Calculated properties

Formula  Symmetry  System  Method  Result
hexagonal B2NP  P-6m2  -  LDA  lowest optical phonon at the zone centre (negative if imaginary) -291.1 cm⁻¹
Ta3NbCN3  Cm  at 12 GPa  r2SCAN  density of states within about 0.2 eV of the Fermi level 0.269 states/eV per atom
alpha-NiS  P63/mmc  ε_biax = +1% in the (0001) plane  rSCAN  density of states within about 0.2 eV of the Fermi level 0.627 states/eV per atom; mean Fermi velocity 3.533 10⁵ m/s; energy relative to the unstrained cell 1.585 meV/atom; mean in-plane stress, positive in tension 2.321 GPa
rhombohedral Sb  R-3m  -2% biaxial strain in the (0001) plane  PBE  energy relative to the unstrained cell 7.531 meV/atom; mean in-plane stress, positive in tension -1.595 GPa